transition-state theory on rev-vdW-DF2//r²SCAN+rVV10 run on amorphous SiO2 with 4.1×10¹⁴ OH/cm², reaction O-H* + O-NbCl4* → (O)2NbCl3* + HCl (later ligand exchange; following O-H* + NbCl5 → O-NbCl4* + HCl; the grafted Nb is bonded to one O and one OH of the surface), lateral cell area of 1.45 nm² (remark: r2SCAN+rVV10 missed its lab check on barriers; a higher saddle may lie on the way; one patch of a glass that a learned potential made; the products lie above the transition state) finished: log10 of the rate coefficient for crossing the barrier, in s⁻¹, at 100 °C = 6.3, log10 of the rate coefficient for crossing the barrier, in s⁻¹, at 200 °C = 7.6, log10 of the rate coefficient for crossing the barrier, in s⁻¹, at 300 °C = 8.4, log10 of the rate coefficient for crossing the barrier, in s⁻¹, at 400 °C = 9.0